Calculated properties

formula  space group  case  functional  remark  result
NiPt(001) surface  I41/amd  9.5 Å film  GGA-PBEsol  doubtful  magnetocrystalline anisotropy per atom (positive favours an easy axis over an easy plane) -1.080 meV/atom; E_MCA/A of the film (> 0 for easy axis) -12.73 mJ/m²
Sr2Pd4BiSb  C2/c  -  r2SCAN+SOC  doubtful: it includes the strain energy of another functional's geometry  E_form -0.7 eV per atom